First-principles data

PBE run on ordered PbS₀.₇₅Se₀.₁₂₅Te₀.₁₂₅ in R3̄m, ε_[0001] = -0.5%, uniaxial finished: mean transverse strain = 0.167 %
PBE+D3(BJ) run on NbMoS₄ in P6̄m2, ε_[112̄0] = +1.5%, uniaxial finished: mean transverse strain = -0.282 %
PBE+D3(BJ) run on Bi4Te2Se in R-3m, -0.8% uniaxial strain along [1-100] finished: mean transverse strain = 0.276 %
PBE run on MgCo₇O₈ in P3m1, ε_[0001] = +0.75%, uniaxial (remark: not the ground state) finished: mean transverse strain = -0.249 %